Calculated properties

Compound & Method & Remark & Schottky barrier to the conduction band [eV] & Schottky barrier to the valence band [eV] \\
\hline
MoN on 3C-SiC(001) & r²SCAN with HSE06 band edges & this method failed its lab check & -0.03 & 2.25 \\
cubic TaN(100) on monoclinic Sc₂Si₂O₇(010) & r²SCAN+rVV10 with HSE06 band edges & this method failed a lab check: a barrier's change between two metals on one substrate & 1.69 & 4.70 \\
tetragonal MoSi₂(101) on trigonal Se(101̄0) & r²SCAN+rVV10 with HSE06 band edges & this method failed a lab check: a barrier's change between two metals on one substrate & 1.00 & 0.58 \\
Au2Pb on GaN(0001) & r²SCAN with HSE06 band edges & this method failed its lab check & 0.75 & 2.40 \\